First-principles data

Zn6HfO8 (space group Fm-3m) / PBEsol+U / atomic volume: 11 Å^3/atom
Zn4SeS2Te (space group Cm) / DFT (LDA) / atomic volume: 22 Å^3/atom